GGA-PBEsol run on Li2BiNbO6 (R-3) finished: volume = 11.2 Å³ per atom
r²SCAN run on Pb2TiSnO6 (P4/mmm) (remark: doubtful) finished: hole mass (harmonic mean over directions) = 0.535 m_e
DFT-LDA run on rock-salt AgF (Fm-3m), +2.4% uniaxial strain along [001] finished: lowest optical phonon at the zone centre (negative if imaginary) = 176.5 cm⁻¹
GGA-PBE run on Ge2Sb2Te5 (Cm), +3% uniaxial strain along [001] finished: volume = 32.8 Å³ per atom
DFT-LDA run on ScCdSi (P-6m2) finished: volume = 17.8 Å³ per atom
RPBE run on HfZrN2 (P4/mmm) finished: density of states within about 0.2 eV of the Fermi level = 0.327 states/eV per atom, mean Fermi velocity = 9.634 10⁵ m/s
DFT-LDA run on VFe3N (P4/mmm), -1% biaxial strain in the (110) plane finished: magnetic moment = 0.53 μB per atom
HSE run on Sr2ZrTiO6 (Fm-3m) finished: computed band gap = 3.87 eV
PW91 run on dhcp Au, -1.5% uniaxial strain along [0001] finished: mean Fermi velocity = 13.02 10⁵ m/s
GGA-PBEsol run on Li12Mn4SO11 (Amm2), +2% biaxial strain in the (010) plane (remark: not the ground state) finished: volume = 10.8 Å³ per atom
PBE+U run on Ni3Al2TiO8 (Pmc21) finished: volume = 10.5 Å³ per atom
GGA-PBE run on BiIn3PAs3 (Amm2) finished: formation energy = -0.06 eV per atom
GGA-PBEsol run on BaCaCr2O6 (P4/mmm), -1% biaxial strain in the (001) plane (remark: not the ground state) finished: volume = 11.0 Å³ per atom
mBJ run on GeHf2N4 (P21/m) (remark: doubtful) finished: hole mass (harmonic mean over directions) = 1.495 m_e
PBE+D4 run on Na2CuF4 (P21/c) finished: magnetic moment = 0.14 μB per atom
r²SCAN run on Ga4PAs2Sb (I-42m) finished: computed smallest direct gap = 0.901 eV